Simulation summary

With rev-vdW-DF2, we obtain for the band of the Si-O stretch of OH bonded to Si (mixed with the bend of OH bonded to Si; motion of the slab's own bonds; the higher in wavenumber of 2 such; one mode per cell) at the reacting site before the step O-H* + SiMe3(NEt2) → O-SiMe2(NEt2)* + CH4 on amorphous SiO2 with 4.1 OH/nm² (cell covering 1.5 square nanometres) (remark: not checked against measurements; one small patch, and a learned potential made the glass) an infrared intensity (per cell, field normal to the surface) of 0.0 km/mol.